DFT results

With RPBE//rev-vdW-DF2, we obtain for the reaction SiCl(CH3)3* → Si(CH3)3* + Cl* on W(110) a transition-state energy relative to the gas-phase reactant of 0.93 eV.

With transition-state theory on r2SCAN-D4//PBE0-D3(BJ), we obtain for the gas-phase reaction Ge(NEt2)2 → Ge(NHEt)(NEt2) + C2H4 (remark: not checked against measurements) a log10 k<sub>uni</sub> (s⁻¹) in the high-pressure limit at 200 °C of -15.1, a log10 k<sub>uni</sub> (s⁻¹) in the high-pressure limit at 300 °C of -10.1 and a log10 k<sub>uni</sub> (s⁻¹) in the high-pressure limit at 400 °C of -6.6.